First-principles data

[DFT (PBEsol)] LiSe₂Zr, (11-20)-oriented film, around 11 angstroms thick, outermost selenium swapped out for tellurium: density of states within about 0.2 eV of the Fermi level = 0.325 states/eV per atom
[OFR2] C₃Hf₂V (I4/mmm): density of states within about 0.2 eV of the Fermi level = 0.376 states/eV per atom
[DFT (r2SCAN)] RhPt3 (I4/mmm): density of states within about 0.2 eV of the Fermi level = 1.782 states/eV per atom, mean Fermi velocity = 3.616 10⁵ m/s
[DFT (PBEsol)] hafnium disilicide(0001) surface (P6₂22), 11.3 Å slab (remark: doubtful): density of states within about 0.2 eV of the Fermi level = 0.389 states/eV per atom
[DFT (PBEsol)] Cd₂OTe (I-42d): density of states within about 0.2 eV of the Fermi level = 0.136 states/eV per atom
[DFT (r2SCAN)] Co₂NiSe₄(010) surface (C2/m), 5.3 Å slab: density of states within about 0.2 eV of the Fermi level = 0.509 states/eV per atom, spin polarisation near the Fermi level = -27.22 %, largest spin moment on one atom = 0.951 μB
[DFT (LDA)] Al₅Se₈, (001)-oriented film, thickness: approx. 10 Å: density of states within about 0.2 eV of the Fermi level = 0.356 states/eV per atom
[HSEsol] Fe₃Ga, (10-10)-oriented film, thickness: approx. 13 Å: density of states within about 0.2 eV of the Fermi level = 0.331 states/eV per atom, spin polarisation near the Fermi level = -26.92 %, largest spin moment on one atom = 3.038 μB
[SG4] AuPt₂Zn₆ (C2/m): density of states within about 0.2 eV of the Fermi level = 0.261 states/eV per atom
[EV93] IrNb₅Rh₄(101) surface (P4/mmm), 11.2 Å slab: density of states within about 0.2 eV of the Fermi level = 0.862 states/eV per atom
[DFT (r2SCAN)] Ga₆RhSr₂(10-10) surface (P-3m1), 10.4 Å slab: density of states within about 0.2 eV of the Fermi level = 0.428 states/eV per atom
[hybrid DFT (HSE06)] Cr₈V(100) surface (I4/mmm), 8.5 Å slab (remark: doubtful: a missing or small moment may come from starting with too little spin, or none): density of states within about 0.2 eV of the Fermi level = 0.569 states/eV per atom
[DFT (PBEsol)] InSn₃(100) surface (I4/mmm), 4.7 Å slab (remark: doubtful): density of states within about 0.2 eV of the Fermi level = 0.449 states/eV per atom
[BEEF-vdW] Cu₂InMg, (110)-oriented film, around 11 angstroms thick, outermost copper swapped out for gold: density of states within about 0.2 eV of the Fermi level = 0.300 states/eV per atom
[r²SCAN+rVV10] C₂NiSc(100) surface (P4/nmm), 5.0 Å slab: density of states within about 0.2 eV of the Fermi level = 0.468 states/eV per atom
[MS0] SrPtGa3 (I4mm): density of states within about 0.2 eV of the Fermi level = 0.414 states/eV per atom
[DFT (PBEsol)] Al₄Fe₇Ga(10-10) surface (P-3m1), 10.5 Å slab: density of states within about 0.2 eV of the Fermi level = 0.838 states/eV per atom, spin polarisation near the Fermi level = -41.40 %, largest spin moment on one atom = 2.533 μB
[DFT (r2SCAN)] Au₃Cu₂Zn₃(10-10) surface (P-62m), 18.1 Å slab: density of states within about 0.2 eV of the Fermi level = 0.306 states/eV per atom
[WC] AlIr₂Mo(110) surface (P4/mmm), 8.0 Å slab: density of states within about 0.2 eV of the Fermi level = 0.768 states/eV per atom
[DFT (PBEsol)] Ag₃CoCu₂ (C2/m): density of states within about 0.2 eV of the Fermi level = 0.764 states/eV per atom, spin polarisation near the Fermi level = -61.52 %, largest spin moment on one atom = 1.552 μB
[DFT (PBEsol)] Ga₂Nb₂Ti(101) surface (P4/mbm), 12.4 Å slab: density of states within about 0.2 eV of the Fermi level = 0.798 states/eV per atom
[DFT (r2SCAN)] AlTa₃, (010)-oriented film, roughly 10 angstroms thick, using the ordered phase's crystallographic axes, outermost aluminum atoms replaced by indium: density of states within about 0.2 eV of the Fermi level = 0.912 states/eV per atom
[optB86b-vdW] Au₃Pd (P6₃/mmc): density of states within about 0.2 eV of the Fermi level = 0.322 states/eV per atom
[hybrid DFT (HSE06)] FeIr₂Ni(100) surface (I-4m2), 7.3 Å slab: density of states within about 0.2 eV of the Fermi level = 0.382 states/eV per atom, spin polarisation near the Fermi level = -22.78 %, largest spin moment on one atom = 3.510 μB
[MS0] Se₆Sn₂V (P-31m) (remark: doubtful: the cells may differ in a second way, such as a distortion that only some of them made, so their differences needn't come from the stated change): density of states within about 0.2 eV of the Fermi level = 0.353 states/eV per atom
[MS-B86bl] ScHfCu (I4mm): density of states within about 0.2 eV of the Fermi level = 1.362 states/eV per atom, mean Fermi velocity = 2.214 10⁵ m/s
[DFT (r2SCAN)] MgRh2Al (P4/mmm), (110) surface, 10.6 Å film: density of states within about 0.2 eV of the Fermi level = 0.362 states/eV per atom
[SG4] AlHf₂Ni₄Zn (P-3m1): density of states within about 0.2 eV of the Fermi level = 0.650 states/eV per atom
[vdW-DF] IrMo, (110)-oriented film, t_film ≈ 10 Å, surface ∥ parent {100}_cubic, outermost Ir → Rh: density of states within about 0.2 eV of the Fermi level = 1.029 states/eV per atom
[r²SCAN+SOC] cubic Rb3Bi (Fm-3m), (110) surface, 12.6 Å film: density of states within about 0.2 eV of the Fermi level = 0.500 states/eV per atom
[N12] InIr₄Y₅(110) surface (P4/mmm), 9.4 Å slab (remark: doubtful): density of states within about 0.2 eV of the Fermi level = 0.646 states/eV per atom
[DFT (r2SCAN)] Al₄IrNiRu₄(110) surface (P4mm), 4.1 Å slab: density of states within about 0.2 eV of the Fermi level = 0.931 states/eV per atom